{"compound": "trigonal Cu4InGa3O8", "space_group": "#164", "system": "under +0.75% shear between [11-20] and [0001]", "method": "DFT (PBEsol)", "nearest-neighbor distance averaged over all atoms [angstrom]": 1.886, "shortest O–neighbor distance in the first coordination shell [angstrom]": 1.830, "first-shell O bond distance (max.) [angstrom]": 2.017}
{"compound": "monoclinic Ag3In3GaSb", "space_group": "#6", "system": "fixed Ag3In3SnSb cell", "method": "DFT (r2SCAN)", "nearest-neighbor distance averaged over all atoms [angstrom]": 2.794, "mean bond length between the Ga site and its 10 nearest neighbours [angstrom]": 3.204}
{"compound": "HfPtS2Te2", "space_group": "Pm", "system": "+2% biaxial strain in the (001) plane, other dimensions held", "method": "rev-vdW-DF2", "nearest-neighbor distance averaged over all atoms [angstrom]": 2.561, "shortest S–neighbor distance in the first coordination shell [angstrom]": 2.496, "first-shell S bond distance (max.) [angstrom]": 2.628}
{"compound": "Sn2ZrHfO6", "space_group": "Pmm2", "system": "on the lattice of Ge2ZrHfO6", "method": "DFT (r2SCAN)", "nearest-neighbor distance averaged over all atoms [angstrom]": 2.078, "mean bond length between the Sn site and its 4 nearest neighbours [angstrom]": 2.418}
{"compound": "WMoTe4", "system": "nanosheet, biaxial strain ε∥ = +0.5%", "method": "DFT (PBEsol)", "nearest-neighbor distance averaged over all atoms [angstrom]": 2.717, "geometric thickness (center to center of the outermost atoms) [angstrom]": 3.609, "shortest W–neighbor distance in the first coordination shell [angstrom]": 2.720, "first-shell W bond distance (max.) [angstrom]": 2.722}
{"compound": "rhombohedral RuCu4", "space_group": "#166", "system": "fixed NiCu4 cell", "method": "DFT (r2SCAN)", "nearest-neighbor distance averaged over all atoms [angstrom]": 2.471, "mean bond length between the Ru site and its 12 nearest neighbours [angstrom]": 2.552}
{"compound": "orthorhombic PbSnSbH", "space_group": "#38", "system": "fixed PbSnSbF cell", "method": "rev-vdW-DF2", "nearest-neighbor distance averaged over all atoms [angstrom]": 2.866, "mean bond length between the H site and its 4 nearest neighbours [angstrom]": 2.650}
{"compound": "tetragonal Pb2SnNb3O9", "space_group": "#123", "system": "under +1.5% shear between [001] and [100]", "method": "DFT (PBEsol)", "nearest-neighbor distance averaged over all atoms [angstrom]": 2.175, "shortest Nb–neighbor distance in the first coordination shell [angstrom]": 2.006, "first-shell Nb bond distance (max.) [angstrom]": 2.025}
{"compound": "rhombohedral Al2PAs", "space_group": "#160", "system": "+2.25% biaxial strain parallel to (11-20), zero out-of-plane strain", "method": "DFT (PBEsol)", "nearest-neighbor distance averaged over all atoms [angstrom]": 2.428, "shortest As–neighbor distance in the first coordination shell [angstrom]": 2.461, "first-shell As bond distance (max.) [angstrom]": 2.504}
{"compound": "trigonal AgNiCuBi", "space_group": "#156", "system": "fixed AgAuCuBi cell", "method": "DFT (PBEsol)", "nearest-neighbor distance averaged over all atoms [angstrom]": 2.698, "mean bond length between the Ni site and its 12 nearest neighbours [angstrom]": 2.953}
{"compound": "rhombohedral Ba2BiTaO6", "space_group": "#148", "system": "+2.4% biaxial strain parallel to (10-10), zero out-of-plane strain", "method": "DFT (PBEsol)", "remark": "doubtful: the cells may differ in a second way, such as a distortion that only some of them made, so their differences needn't come from the stated change", "nearest-neighbor distance averaged over all atoms [angstrom]": 2.199}
{"compound": "PbHgSe2", "system": "nanosheet, biaxial strain ε∥ = -1.5%", "method": "DFT (r2SCAN)", "nearest-neighbor distance averaged over all atoms [angstrom]": 2.694, "geometric thickness (center to center of the outermost atoms) [angstrom]": 5.265, "shortest Hg–neighbor distance in the first coordination shell [angstrom]": 2.558, "first-shell Hg bond distance (max.) [angstrom]": 2.558}
{"compound": "trigonal Ge2TiSbTe5", "space_group": "#156", "system": "-3% uniaxial deformation along [11-20], cell otherwise fixed", "method": "rev-vdW-DF2", "nearest-neighbor distance averaged over all atoms [angstrom]": 2.853, "shortest Te–neighbor distance in the first coordination shell [angstrom]": 2.804, "first-shell Te bond distance (max.) [angstrom]": 3.082}
{"compound": "Hf3VSe8", "system": "nanosheet, biaxial strain ε∥ = -1.6%", "method": "DFT (PBEsol)", "remark": "doubtful", "nearest-neighbor distance averaged over all atoms [angstrom]": 2.562, "geometric thickness (center to center of the outermost atoms) [angstrom]": 3.312, "shortest V–neighbor distance in the first coordination shell [angstrom]": 2.515, "first-shell V bond distance (max.) [angstrom]": 2.515}
{"compound": "tetragonal HfAuGe", "space_group": "#139", "system": "fixed HfCuGe cell", "method": "DFT (PBEsol)", "nearest-neighbor distance averaged over all atoms [angstrom]": 2.556, "mean bond length between the Au site and its 12 nearest neighbours [angstrom]": 2.752}
{"compound": "tetragonal Ca2HfNbO6", "space_group": "#123", "system": "fixed Sr2HfNbO6 cell", "method": "DFT (PBEsol)", "nearest-neighbor distance averaged over all atoms [angstrom]": 2.186, "mean bond length between the Ca site and its 12 nearest neighbours [angstrom]": 2.869}